CuIn5 in I4/mcm; r2SCAN+SOC; DOS within ~0.4 eV of E$_{F}$: 0.347 states/eV per atom
TiAl3-type Pd$_{3}$In, point defect Li$_{\mathrm{In}}$, on 1 of 8 sublattice sites; PET-OMat-S (machine-learned potential); energy of substitution: 0.93 eV